Computed values

compound, space group, case, functional, largest lasting moment of a d shell in the paramagnet [μB], largest instantaneous moment of a d shell [μB]
spinel CdRh2O4, -, -, PBEsol+DMFT, 0.000, 0.986
tetragonal V5Sb4, I4/m, "W dopant on a vanadium site (12-fold site), 1 in 15", PBEsol+DMFT, 0.407, 2.000
tetragonal CrMnAs, P4/nmm, "Mg dopant on a Mn site, 1 in 8", PBEsol+DMFT, 2.891, 3.226
cubic K2VBr6, Fm-3m, "(111) surface, 5.9 Å film", PBEsol+DMFT, 1.117, 1.740